Simulation summary

Crystal	Space group	Case	Functional	Remark	Result
pristine AlN(10-10)	-	C atom (in CH3; bonded to 3 H, and to Al of the surface) of reacted SiMe3(NHSiMe3) (split into C5H16NSi2 (on Al and N) and CH3 (on Al)), areal coverage of 0.59 per square nanometer	r2SCAN ΔSCF on r2SCAN+rVV10 geometries	not checked against measurements; other products may be lower	core-level C 1s binding-energy shift (relative to C bonded to 3 H and Si in gaseous SiMe3(NHSiMe3)) -1.73 eV; initial-state part of the C 1s shift (relative to C bonded to 3 H and Si in gaseous SiMe3(NHSiMe3)) -0.41 eV; final-state (screening) part of the C 1s shift (relative to C bonded to 3 H and Si in gaseous SiMe3(NHSiMe3)) -1.32 eV
diamond (C)	-	point defect Se_{C}, spin state with total moment 0 μB for defect charge +2 and 1 μB for defect charge +1	HISS	this method missed its lab check	charge-state transition level (+2/+1) referenced to the VBM 3.41 eV; charge-state transition level (+2/+1) under the CBM 2.61 eV
calcium and tin co-doped zinc blende AlN, 25 at.% Ca and 25 at.% Sn on the cation sublattice	-	fully relaxed, single Al24Ca12Sn12N48 SQS	r2SCAN+rVV10	not checked against measurements	lattice parameter a 4.717 Å
gaseous SnBrI	-	name: bromoiodotin	binary-encounter-Bethe (BEB) theory on G0W0 levels//ωB97X-D3(BJ)	not checked against measurements	total electron-impact ionization cross section at 70 eV 14.3 Å²; total electron-impact ionization cross section at 100 eV 13.0 Å²; total electron-impact ionization cross section at 200 eV 9.26 Å²; total electron-impact ionization cross section at 500 eV 5.01 Å²; total electron-impact ionization cross section at 1000 eV 2.93 Å²
a 2-atom Fe cluster on Ta(110)	-	lowest flat-lying form	r2SCAN+rVV10	-	shortest Fe-Fe bond length in the cluster 2.57 Å; shortest bond length to surface Ta 2.45 Å; qB(cluster) -0.66 e; Hirshfeld-partitioned net spin moment on the supported cluster 5.6 μ_B; adhesion energy relative to the free cluster frozen in its supported geometry (positive = bound) 7.28 eV
aluminum (110) (clean starting surface, added fluorine coverage 1.1 nm⁻²)	-	recoil ejection of AlF from the surface, surface-normal impulse toward the vacuum on all of AlF, linked to the slab by 7 Al–Al bonds, its Al located 1.68 Å below the uppermost atom, 0.90 nm² cell at 0 K	RPBE on r2SCAN geometries	the same calculation in r2SCAN missed its lab check on differences between elements' cohesive energies	frozen-geometry removal energy E_rem of neutral AlF 1.70 eV
Al3O3N in the amorphous state	-	reaction Al-N + HCl → Al-Cl + H-N of one molecule with one Al-N bond, after reaction, 1.84 Å bond chosen as representative, attacked site AlO_1N_3, leaving N bound to 4 Al at 102°, 107° and 118° to the reacting bond	r2SCAN+rVV10	a learned potential made the glass; other bonds change too; the molecule falls apart with no barrier; the attacked bond doesn't fully break	Bader charge on the attacked Al atom 2.43 e; Bader effective charge of the departing N atom -2.02 e; net Bader charge on the reacting molecule's Cl -0.87 e; QTAIM charge of the transferred H atom 0.41 e
reaction Rh(MeCp)(chd)* + O* → Rh(MeCp)* + cyclo[CH(O)CH2CH2CHCHCH]* on Rh(111)	-	chd: 1,3-cyclohexadiene	harmonic transition-state theory on RPBE//rev-vdW-DF2	only an estimate, as no saddle converged; further bonds break past the saddle	log10(kf/s⁻¹) at 200 °C, per site at unit coverages -17.5; log10(kf/s⁻¹) at 300 °C, per site at unit coverages -12.5; log10(kf/s⁻¹) at 400 °C, per site at unit coverages -8.9; log10 of the reverse rate coefficient in s⁻¹ per surface site at 300 °C, for unit coverages of the reacting species -22.2
a single Re adatom on monolayer MoSe2	-	unreacted with the surface	PBEsol	the same calculation in r2SCAN+rVV10 missed its lab check; rests on an intact structure that is metastable against reacting with the surface	−E_ads, relative to the free atom (positive for stable adsorption) 1.94 eV
hydroxylated anatase TiO2(001), with 4.7 terminal OH per nm²	-	F atom (bonded to Mo, and to Ti of the surface; F-Mo 2.06 Å, F-surface Ti 2.07 Å) of intact adsorbed MoF6, coverage 0.78 per nm²	HSE06 ΔSCF on r2SCAN+rVV10 geometries	not checked against measurements; the real surface's full reconstruction is left out; at best metastable, as a reacted form is lower	F 1s binding energy shift relative to F bonded to Mo in gas-phase MoF6 -2.52 eV
Si-terminated NbSi2(10-12) with subsurface interstitial B	-	1.0 boron atoms per nm², in the most stable of the sites lying up to 2.15 Å under the surface	r2SCAN+rVV10 on rescaled rev-vdW-DF2 geometries	the same calculation in rev-vdW-DF2 missed its lab check on pure metals	E_abs = E(host + B) − E(host) − [E(BH3, gas) − 3/2 E(H2, gas)] -0.97 eV; energy difference ΔE with respect to B at the surface adsorption site 0.19 eV
fluorinated monoclinic HfO2(-111), with 18.3 F per nm²	-	Zr atom (bonded to 4 Cl, and to 3 F of the surface) of intact adsorbed ZrCl4, coverage 0.76 per nm²	r2SCAN ΔSCF on r2SCAN+rVV10 geometries	its lab check passed, but had no case like this; the surface is metastable, as it has a lower form; partly dissociated, with a bond stretched by over 18%; its calibration, in a metal, may not carry over; less sure for a transition metal in a compound	BE(Zr 3d5/2) relative to E_vac of the surface prior to adsorption (single-line experimental calibration) 188.86 eV
the reaction Si2Cl6* → 2 SiCl3* on Si-terminated TaSi2(10-12) precovered with 6.5 CH3 per nm²	-	1.53 nm² cell	RPBE//rev-vdW-DF2	the surface itself rearranges; the barrier may be too low, as DFT didn't follow the whole path	apparent activation barrier, referenced to the gas-phase reactant 2.83 eV
TiB2	P6/mmm	F migration by the interstitial mechanism, in the fastest direction, within the (001) plane, under 1 bar each of HF and H2, as if the solution stayed dilute and no compound formed	r2SCAN+rVV10 + harmonic transition-state theory on rescaled r2SCAN geometries and vibrations	not checked against measurements	base-10 logarithm of the permeability in atoms per meter per second at 100 °C -85.4; base-10 logarithm of the permeability in atoms per meter per second at 400 °C -39.5; base-10 logarithm of the permeability in atoms per meter per second at 800 °C -18.1
amorphous In-Ga mixed oxide with a molar In-to-Ga ratio of 2:1	-	In atom (bonded to 5 O; 3.27 Å from the defect) at an O vacancy holding two H (charge 0; as two H on metals; the missing O was bonded to 1 In and 2 Ga; nearest metals Ga at 2.0 Å, Ga at 2.1 Å, In at 2.4 Å, In at 2.9 Å and Ga at 3.6 Å)	HSE06 on r2SCAN geometries	such values missed their lab check, which had only other elements; a learned potential made the glass	¹¹⁵In quadrupolar coupling constant C_Q 216 MHz
[Ge(H3SiO4)2(OH)3]- (solvent: water)	-	trigonal bipyramidal, singlet, ligand bound by 2 O, protonated at O ×6; ligand, in any protonation state: silicate	ωB97M-V/SMD//B3LYP-D4 with no outer waters	-	highest occupied MO energy -10.774 eV; E_LUMO (possibly a diffuse state) 0.509 eV; solvation free energy (continuum model) -302.7 kJ mol⁻¹; dipole moment (origin at the center of mass) 1.71 D